Within r²SCAN, the (111) face of Si (space group Fd-3m, #227) (reconstructed surface, 3.85 × 6.66 Å in-plane cell, 28.3 Å slab cleaved across a 2.36 Å interlayer gap) (remark: may be a surface state) is found to have an ionisation potential (vacuum level minus highest occupied level) of 5.00 eV.
Decohesion at a (10-10) layer of gallium atoms substituting for aluminum in AlN (space group P63mc, #186) (wurtzite phase, Ga areal density 1.62 nm⁻² (1 per 4 in-plane primitive cells), neutral supercell, cleavage plane between atomic layers separated by 1.79 Å, mixed Al/N termination on each side, Ga on the relaxed cleavage surface) was studied in r²SCAN (remark: may depend on the slab's thickness; may be a surface state), where its ionization potential (IP) of the highest occupied state for the Ga-decorated surface equals 5.84 eV.
The (110) face of MgO (space group Fm-3m, #225) (16.3 Å thick slab, relaxed (1×1) surface cell, cleaved between planes 1.48 Å apart, both surfaces terminated by Mg and O) was studied in r²SCAN (remark: may be a surface state), where its ionisation potential (vacuum level minus highest occupied level) equals 4.83 eV.
The (110) face of ZnS (space group F-43m, #216) (19.1 Å thick slab, relaxed (1×1) surface cell, cleaved between planes 1.91 Å apart, both surfaces terminated by Zn and S) was studied in r²SCAN (remark: may be a surface state), where its ionisation potential (vacuum level minus highest occupied level) equals 6.32 eV.